[r²SCAN+rVV10] single Cs atom on unsupported 1H-phase WS2 monolayer with a W vacancy and three of the S atoms bonded to it also missing, cut from the upper face, at its adsorption site for approach from above (remark: this method missed its lab check): z − z_mid, with z_mid the mid-plane of the sheet = 3.50 Å
[r²SCAN+rVV10] one Sr atom on free-standing monolayer GaSe with one Se vacancy in the upper face, at the transition state for passing through: z − z_mid, with z_mid the mid-plane of the sheet = 0.31 Å, net Bader charge of Sr = 1.43 e, Hirshfeld spin moment of Sr = 0.00 Bohr magnetons, net spin moment = 0.0 Bohr magnetons, minimum Sr–Ga distance = 2.88 Å, minimum Sr–Se distance = 2.99 Å